[r2SCAN] monoclinic Ga3CuHf3 (C2/m, No. 12): Ga 4p orbital occupancy per atom = 2.5, Ga 4p-band center vs. E_F (occupied states) = -2.85 eV